DFT results

We ran r2SCAN on Zn3Al (C2/m) and found that its lattice constant a is 8.777 Å, its lattice constant b is 2.917 Å, its lattice constant c is 4.713 Å, its density is 6.210 g/cm³, its mean distance to the nearest neighbour is 2.634 Å and its β of the conventional cell is 98.44 °. We ran r²SCAN+SOC on Y2BiO2 (I4/mmm) (+4.5% uniaxial strain along [100]) (remark: doubtful) and found that its energy relative to the unstrained cell is 9.358 meV/atom. We ran MACE-MPA-0 (machine-learned potential) on MgCu2B2 (I4/mmm) and found that its energy of formation is 0.08 eV/atom. We ran r2SCAN on CoIn4 (Pm-3m) and found that its volume is 24.3 Å³/atom. When SO2 (P21) (at 3 GPa) is calculated with HSE06+D3, the lattice constant a is 3.750 Å, the lattice constant b is 4.173 Å, the lattice constant c is 6.019 Å, the density is 2.309 g/cm³, the mean distance to the nearest neighbour is 1.424 Å and the shortest distance from O to its first shell of neighbours is 1.423 Å. When SO2 (phase not stated) at ambient pressure is measured, the density is 1.9 g/cm³. We ran r²SCAN+D3(BJ)-ATM on CsKAg2ZrS4 (P2) (+2.4% biaxial strain in the (010) plane) and found that its energy relative to the unstrained cell is 5.407 meV/atom and its mean in-plane stress, positive in tension is 1.239 GPa. When MgCoO2 (P4/mmm) is calculated with MACE-MPA-0 (machine-learned potential) (remark: not the ground state), the shear modulus (Hill average) is 76.00 GPa, the Young's modulus (Hill average) is 192.9 GPa, the elastic constant C11 is 249.1 GPa, the elastic constant C12 is 65.41 GPa, the elastic constant C13 is 97.97 GPa and the elastic constant C33 is 231.9 GPa. When CuZn2GaTe4 (I-42m) (+0.8% biaxial strain in the (100) plane) is calculated with AM05, the energy relative to the unstrained cell is 0.706 meV/atom and the mean in-plane stress, positive in tension is 0.521 GPa.